Simulation summary

formula, space group, system, method, result
mercury beryllium telluride Hg3BeTe4, "I-42m, no. 121", -, r²SCAN+rVV10, dν/dP of the highest-wavenumber mode 16.5 cm-1/GPa; Grüneisen parameter of the highest-frequency mode 1.85; smallest Gruneisen parameter of phonon modes at 50 cm-1 and above 1.4; K_0 47 GPa
Sr2SiSe4, "Ama2, no. 40", -, r²SCAN+rVV10 and r²SCAN, electron–LO-phonon coupling constant α_e 1.95; binding energy of the electron polaron 41 meV; polaronic electron mass 0.74 mₑ; Fröhlich polaron coupling constant for holes 3.06; E_bind of the hole polaron 66 meV; h⁺ polaron eff. mass 2.5 mₑ
MnBaP2O7, "P2_1/c, no. 14", 300 K, r²SCAN+U, median mean free path Λ of thermal energy carriers 17 nm; median heat-carrier speed 2.5 km s⁻¹; median lifetime of the phonons responsible for heat conduction 6.7 ps
Bi2S3, R-3m, -, HSE06+SOC, undoped a-axis Seebeck coefficient at room temperature -600 μV K⁻¹; undoped a-axis Seebeck coefficient at 600 K -300 μV K⁻¹; undoped a-axis Seebeck coefficient at 900 K -212 μV K⁻¹; Seebeck coefficient along c at zero doping and T = 600 K 341 μV K⁻¹; Seebeck coefficient along c at zero doping and T = 900 K 401 μV K⁻¹